Computed values

formula, system, method, remark, quadrupole coupling C_Q of ¹⁷O [MHz]
amorphous InGaZnO4 with a low mass density of 5.24 g cm⁻³, "O atom (bonded to 1 In and 2 Ga at 1.87 to 2.23 Å), defect-free, quenched sample 1", r2SCAN with semicore states, such values missed their lab check; a learned potential made the glass, 5.57